Calculated properties

## zinc-blende GaP, point defect Br_P
DD-RSH-CAM results
zero phonon line (hole capture at charge +1): 1.66 eV
relaxation energy (hole capture at charge +1): 0.06 eV
emission peak if radiative (hole capture at charge +1): 1.60 eV
emission width at 300 K (hole capture at charge +1): 0.13 eV

## α-Al2O3, point defect Ir_Al, charge +2, spin 1, about C1 symmetry, nucleus: O with 3 Al at 1.91 to 2.12 Å and 1 Ir at 1.96 Å, 1.96 Å from the atom with the most spin
HSE06 results
principal ¹⁷O hyperfine value (smallest in size): 1.69 MHz
principal ¹⁷O hyperfine value (middle in size): 2.82 MHz
principal ¹⁷O hyperfine value (largest in size): -16.6 MHz
core-polarization part of the isotropic ¹⁷O hyperfine coupling: 4.10 MHz

## tetragonal SrTiO3 [I4/mcm], Pd on Ti's site, charge -1, spin 1/2, about C1 symmetry, nucleus: O with 1 Ti at 1.82 Å, 1 Pd at 2.13 Å and 3 Sr at 2.56 to 2.76 Å, 2.13 Å from the atom with the most spin, mean of 2 alike
DD-PBE0 on HSE06 geometries results
remark: some of the distortion may be the host's own
isotropic ¹⁷O hyperfine coupling a: -101 MHz
axial ¹⁷O hyperfine coupling b (A∥ = a + 2b): -18.1 MHz
quadrupole coupling eQVzz/h of ¹⁷O: -2.42 MHz
net spin on the atom (in its Voronoi cell): 0.113 electrons

## monoclinic ZrO2 [#14], Sr_Zr-Ta_Zr complex, charge 0, spin 1/2, about C1 symmetry, nucleus: Zr with 7 O at 2.04 to 2.24 Å, 3.13 Å from the atom with the most spin
r2SCAN on HSE06 geometries results
remark: this charge is never the stable one
quadrupole coupling eQVzz/h of ⁹¹Zr: -23.8 MHz
net spin on the atom (in its Voronoi cell): -0.004 electrons

## bare NiAl(110), ordered monolayer of the phosphonic acid C4H11O3P (R-PO(OH)2 → RPO3* + H2, R = butyl), 3.46 molecules per nm², 2 per cell
r2SCAN+rVV10 on rev-vdW-DF2 geometries results
remark: not checked against measurements; the molecules pull a cation off the surface, and may etch it
reaction energy per molecule (from the uncoated surface and the gas, negative if favourable): -3.20 eV

## a-In–Ga–Zn–O with cation ratio In:Ga:Zn = 4:1:1, O atom (bonded to 2 In and 1 Ga; 3.05 Å from the defect) at an O vacancy (charge 0; the missing O was bonded to 3 In; nearest metals In at 1.7 Å, In at 2.1 Å, In at 2.5 Å, In at 3.1 Å and In at 3.1 Å)
r2SCAN results
remark: not checked against measurements; a learned potential made the glass; it may ionize in a larger cell; with the core hole its sign may differ
initial-state O 1s binding-energy shift (relative to its element's mean in the defect-free film): -0.01 eV
initial-state O 1s binding-energy shift (relative to the same atom without the defect): 0.17 eV

## amorphous In-Zn oxide (In:Zn = 2:1), O atom (bonded to 2 In and 2 Zn; 3.60 Å from the defect) at an O vacancy (charge +2; the missing O was bonded to 3 In and 1 Zn; nearest metals In at 2.3 Å, In at 2.5 Å, In at 2.6 Å, In at 2.8 Å and Zn at 2.9 Å)
r2SCAN results
remark: not checked against measurements; a learned potential made the glass; includes a lasting rearrangement of the glass; without the cell's charged background, about 0.2 eV higher per unit of positive charge; with the core hole its sign may differ
initial-state O 1s binding-energy shift (relative to its element's mean in the defect-free film): 0.20 eV
initial-state O 1s binding-energy shift (relative to the same atom without the defect): -0.07 eV

## splitting of chemisorbed Al(C2H5)2Cl into adsorbed Al(C2H5)2 and a chlorine adatom on Al-terminated Ni2Al3(10-11)
RPBE//rev-vdW-DF2 results
remark: this method puts whole depositions too far uphill
reaction energy (each species adsorbed separately): -0.15 eV

## OH-terminated α-cristobalite SiO2(101) with 4.9 single Si-OH groups per nm², band of the C-C stretch of CH3 bonded to C (mixed with the antisymmetric N-C stretch of CH2 bonded to C and N; the highest in wavenumber of 3 such; one mode per cell) at the reacting site after the step O-H* + SiMe3(NEt2) → O-SiMe2(NEt2)* + CH4, 1.6 nm² cell
rev-vdW-DF2 results
remark: such values missed their lab check in r2SCAN+rVV10; the product may have lower forms
harmonic wavenumber: 1050 cm-1

## clean Ag(111) surface, band of the symmetric C-H stretch of CH3 bonded to N (2 modes per cell) at the reacting site after the step SiMe3(NMe2) → SiMe3* + NMe2*, 1.2 nm² cell
rev-vdW-DF2 results
remark: not checked against measurements; the product may have lower forms
infrared intensity (per cell, field normal to the surface): 46 km/mol

## bixbyite In2O3 [#206], Ga_In-Si_In complex, charge +1, on the In site with 6 O at 2.13 to 2.23 Å, atom: Ga with 5 O at 1.91 to 2.18 Å, part of the defect
r2SCAN results
Bader charge of Ga (ground state): 1.94 e

## 4H-SiC(0001) surface with each topmost Si atom terminated by one H, gain peak (mostly the antisymmetric deformation of CH3 bonded to N; the higher in wavenumber of 2 such) in the infrared difference spectrum (after less before, reacting groups only, field normal to the surface, 20 cm-1 line width) of the step Si-H* + Hf(NMe2)4 → Si-Hf(NMe2)3* + HNMe2, 1.0 nm² cell
r2SCAN+rVV10 results
remark: the product may have lower forms
harmonic wavenumber: 1507 cm-1

## CH3C(O)2CHCO adsorbed on the Ir (100) facet
r2SCAN+rVV10//rev-vdW-DF2 results
remark: the same calculation in rev-vdW-DF2 missed its lab check
formation energy (against CH4(g), H2O(g) and H2(g)): 4.07 eV

## (001)-oriented CuCl2 surface, reaction Cu(NH2)* + Cl* → Cu vacancy + CuCl(NH2)(g) at a top Cu atom (originally bonded to 4 Cl), 1.67 nm² cell
RPBE//r2SCAN+rVV10 results
remark: not checked against measurements; a lower magnetic state may exist; its electronic state is in doubt
desorption energy of the etch product: 1.29 eV

## a-In–Ga–Zn–O with cation ratio In:Ga:Zn = 3:1:1, O atom (neighbours Ga at 1.84 Å (which has 4 O), Ga at 1.86 Å (4 O), In at 2.13 Å (5 O); 2.41 Å from the defect) at an O vacancy (charge +2; the missing O was bonded to 2 In and 1 Ga; nearest metals Ga at 2.1 Å, In at 2.2 Å, In at 2.3 Å, In at 3.1 Å and Zn at 3.4 Å)
r2SCAN with a full core hole results
remark: such values missed their lab check; a learned potential made the glass
shift of the onset of the O K-edge absorption (relative to the same atom without the defect): 0.35 eV
shift of the centroid of the O K-edge absorption (relative to the same atom without the defect): -0.08 eV

## clean Cu(111) surface, O atom (bonded to C; O-C 1.16 Å; one of 3 alike) of intact adsorbed Ni(CO)4, coverage 1.14 per nm²
r2SCAN on r2SCAN+rVV10 geometries results
Bader charge of O (ground state): -1.13 e
Bader charge of O (with the core hole, counting its charge): -0.76 e
adsorbate's gain of Bader electrons with the core hole (which overstates the charge transfer): 0.98

## reaction of SiCl2(NH2)2 with NH3 to form SiCl(NH2)3 and HCl in the gas phase
PBE0-D3(BJ)//ωB97X-D3(BJ) results
reaction enthalpy at 298 K: 35.8 kJ/mol

## antipolar orthorhombic ZrO2 (space group 61, Pbca) with Al occupying 6.25% of cation sites and compensating vacancies on 1.56% of O sites, dopant layers filling adjacent cation planes in turn along the polar phase's b axis, stress-free, Zr30Al2O63 cell
r2SCAN+rVV10 results
volume per cation site: 33.29 Å³

## a-In–Ga–Zn–O with cation ratio In:Ga:Zn = 3:2:1, Ga atom (neighbours O at 1.84, 1.84 and 1.88 Å; H at 1.65 Å; nearest metal In at 3.18 Å; 1.65 Å from the defect) at an O vacancy holding two H (charge 0; as two H on metals; the missing O was bonded to 2 In, 1 Ga and 1 Zn; nearest metals Zn at 1.7 Å, Ga at 2.0 Å, In at 2.8 Å, In at 2.8 Å and In at 3.2 Å)
r2SCAN results
remark: such values missed their lab check; a learned potential made the glass; includes a lasting rearrangement of the glass; the sign means little, as η is near 1
quadrupole coupling C_Q of ⁷¹Ga: -11.0 MHz
field-gradient asymmetry η: 0.87

## tetragonal iridium oxide (IrO2) [#136], dissolved K, rich limits set by the pure elements or spontaneous vacancies, ignoring other compounds
optB86b-vdW on r2SCAN geometries results
remark: the same calculation in r2SCAN missed its lab check; this route is in doubt
equilibrium activation energy of diffusion by Ir vacancies, from its most stable site (Ir-rich): 6.87 eV
equilibrium activation energy of diffusion by Ir vacancies, from its most stable site (O-rich): 4.03 eV

## Pca2₁ Hf0.5Zr0.5O2 with Ga on 3.12% and P on 3.12% of the cation sites, stress-free, one quasi-random Hf15Zr15GaPO64 cell, single domain, axis 1 the long one and 3 along the polarization as counted from fluorite
LDA results
remark: not checked against measurements
elastic constant C44: 80 GPa
elastic constant C55: 80 GPa
elastic constant C66: 115 GPa

## tetragonal intermetallic Ru2Al3 [#139], Li diffusing by the vacancy mechanism, on Al's site, paired with a vacancy of Al
optB86b-vdW on r2SCAN geometries results
remark: the same calculation in r2SCAN missed its lab check; an upper bound
activation energy of diffusion at a fixed vacancy concentration: 0.86 eV

## amorphous In-Ga-Zn oxide (In:Ga:Zn = 2:2:1), mean spectrum of 8 random O atoms, defect-free, quenched sample 5, 1 eV broadening, energy scale calibrated to ZnO's measured peak
r2SCAN with a full core hole results
remark: not checked against measurements; a learned potential made the glass
peak cross-section of the O K-edge absorption (the only peak): 1.01 Mb

## Pca2₁ Hf0.5Zr0.5O2 with an uncompensated oxygen-vacancy concentration of 3.12% of the O sublattice, clamped to the polar phase's (001) plane at -2% biaxial strain, in its own lowest orientation, one quasi-random Hf16Zr16O62 cell
HSE06 on r2SCAN+rVV10 geometries results
remark: not checked against measurements
highest filled level relative to the polar Pca21 film's (aligned at the anions): 0.01 eV
lowest empty level relative to the polar Pca21 film's (aligned at the anions): -0.07 eV

## rutile GeO2, point defect Co_i, in the lowest form on its migration path
HSE06 results
remark: a rival form or path lies close; not checked against measurements
lowest principal value of the elastic dipole (positive if it expands the crystal) (charge +3, Fermi level at the valence band top): 9.5 eV
middle principal value of the elastic dipole (positive if it expands the crystal) (charge +3, Fermi level at the valence band top): 16.4 eV
highest principal value of the elastic dipole (positive if it expands the crystal) (charge +3, Fermi level at the valence band top): 35.2 eV

## individual Cu atom on the (0001) surface of Zn
transition-state theory on RPBE with r2SCAN+rVV10's prefactor results
remark: the same calculation in r2SCAN+rVV10 missed its lab check on barriers; only a scale, as the barrier is under 3 kT
rate per path of hopping in the easiest direction (25 °C): 2.2e+11 s⁻¹
rate per path of hopping in the easiest direction (100 °C): 3.5e+11 s⁻¹
rate per path of hopping in the easiest direction (250 °C): 6e+11 s⁻¹
rate per path of hopping in the easiest direction (400 °C): 8e+11 s⁻¹

## bare W(110) surface, ordered monolayer of the phosphonic acid C11H26NO3P (R-PO(OH)2 → RPO3H* + ½ H2, R = 11-aminoundecyl), 3.54 molecules per nm², 1 per cell
optB88-vdW on rev-vdW-DF2 geometries results
remark: not checked against measurements
reaction energy per molecule (from the uncoated surface and the gas, negative if favourable): -4.11 eV

## Pca2₁ Hf0.5Zr0.5O2 with Ge on 6.25% and Ce on 6.25% of the cation sites, stress-free, one quasi-random Hf14Zr14Ge2Ce2O64 cell
r2SCAN results
remark: not checked against measurements
mean optical permittivity: 4.96

## interstitial H near the interfaces of the Si(001)/SiO2/ZrO2 stack, 1.4 Å into the amorphous ZrO2 from interface 3, the second interface of SiO2 with ZrO2, bonded to 1 O at charge +1, bonded to 2 Zr at charge -1
TASK results
remark: one site in one model; one charge is only metastable; the H stays a proton, with its electrons on the stack's own atoms; the same calculation in HSE06 missed its lab check
transition level above valence band of Si (+1/0): 1.09 eV

## a free-standing (100) film of 6 cation layers cut from polar orthorhombic (Pca21) Hf0.5Zr0.5O2, polar axis c, Hf and Zr in alternate planes, 1×2 cell, bare, doped with 1 Zn for Hf and 1 O vacancy per 51 Å² cell, dopants in the second cation layer at the face with the lower vacuum level before doping
r2SCAN+rVV10 results
remark: not checked against measurements; the k-mesh can miss a band edge
ionisation energy (face with the higher vacuum level before doping): 7.60 eV
ionisation energy (face with the lower vacuum level before doping): 7.81 eV
electron affinity (face with the higher vacuum level before doping): 3.44 eV
electron affinity (face with the lower vacuum level before doping): 3.65 eV
calculated band gap (counting any surface states): 4.16 eV

## the aqueous conversion of [Fe(C2H4NO2)(OH)(H2O)3] (octahedral, quintet, ligand bound by 1 amine N and 1 carboxyl O) to [Fe(C2H4NO2)(OH)(H2O)2] (trigonal bipyramidal, quintet, ligand bound by 1 amine N and 1 carboxyl O), balanced by liquid water; ligand, in any protonation state: glycinate
ωB97M-V/SMD//B3LYP-D4 with no outer waters results
remark: not checked against measurements
standard Gibbs energy change at 25 °C: -2.2 kJ/mol

## gaseous InCl2(NMe3), name: dichloro(trimethylamine)indium
binary-encounter-Bethe (BEB) theory on G0W0 levels//ωB97X-D3(BJ) results
remark: not checked against measurements
total electron-impact ionization cross section at 8 eV: 0.00912 Å²
total electron-impact ionization cross section at 10 eV: 0.284 Å²
total electron-impact ionization cross section at 12 eV: 1.28 Å²
total electron-impact ionization cross section at 15 eV: 3.93 Å²
total electron-impact ionization cross section at 20 eV: 8.89 Å²
total electron-impact ionization cross section at 30 eV: 15.9 Å²